Calculated properties

formula & space group & method & remark & formation energy from the elements [eV per atom] & observed \\
\hline
monoclinic Si$_{3}$Te$_{4}$ & C2/m & DFT (r2SCAN) & - & 0.17 & - \\
Mg4CuSe5 & Immm & DFT (r2SCAN) & - & -1.13 & - \\
tetragonal Al$_{4}$Zr$_{4}$Te$_{3}$Se & I4mm & SCAN+rVV10 & doubtful: it includes the strain energy of another functional's geometry & -0.32 & - \\
cubic yttrium oxide & Ia$\bar{3}$ & rev-vdW-DF2 & doubtful: it includes the strain energy of another functional's geometry & -3.83 & formation enthalpy = -1905.3 kJ/mol (298 K) \\